| Crystal | Symmetry | Theory | Reflectance at a wavelength of 450 nm [%] | Reflectance at a wavelength of 550 nm [%] | Reflectance at a wavelength of 633 nm [%] | Reflectance at a wavelength of 650 nm [%] |
|---|---|---|---|---|---|---|
| Y₄SbTeSe₂ | P2/m | r2SCAN+rVV10 | 25 | 24 | 28 | 30 |
| Ca₂LaCu₉ | R-3m | r²SCAN | 52 | 60 | 64 | 66 |
| Y₃Au₂In₄ | C2/m | r²SCAN | 49 | 51 | 52 | 53 |
| CuZn₇ | P-6m2 | r²SCAN | 78 | 72 | 69 | 68 |
| EuAl₄ | I4/mmm | r²SCAN | 61 | 58 | 58 | 57 |
| Au₈Ga₂Sn | C2/m | r²SCAN | 67 | 71 | 73 | 73 |
| CoRuGaSi | F-43m | r²SCAN | 49 | 47 | 48 | 49 |
| LaNiGeSi₂ | I4mm | r²SCAN | 55 | 57 | 57 | 57 |
| Ba₄Mg₆F₁₉ | I23 | r²SCAN | 1 | 2 | 3 | 2 |
| Y₅Sb₄S | Immm | r2SCAN+rVV10 | 37 | 37 | 37 | 37 |
| LaYCu | I4mm | r²SCAN | 56 | 57 | 60 | 61 |
| LaCeCu₂Ge₂ | P-3m1 | r²SCAN | 39 | 43 | 47 | 49 |
| Rh₃BiH | Pm-3m | r²SCAN | 67 | 73 | 68 | 67 |
| ScTa₅C₄ | C2/m | r²SCAN | 45 | 51 | 51 | 52 |
| ScTi₂ | Cmcm | r²SCAN | 57 | 55 | 55 | 56 |
| La₄GePS₂ | P2/m | r2SCAN+rVV10 | 30 | 27 | 27 | 27 |
| Ca₂YAg₉ | R-3m | r²SCAN | 60 | 78 | 82 | 82 |
| Lu₂Pd₂Pb | P4/mbm | r²SCAN | 55 | 56 | 55 | 56 |
| Ba₃In₂Ge₂ | Immm | r²SCAN | 46 | 44 | 43 | 44 |
| Y₃In | I4/mmm | r²SCAN | 46 | 59 | 61 | 61 |
| Hf₃Zr₄TaN₈ | R-3m | r²SCAN | 81 | 90 | 93 | 93 |
| NiZr2Te4 | Cm | r2SCAN+rVV10 | 41 | 41 | 40 | 40 |
| Mg₂Au₆Sn | C2/m | r²SCAN | 65 | 69 | 72 | 72 |
| La₂MgSn | P4/mmm | r²SCAN | 52 | 52 | 55 | 55 |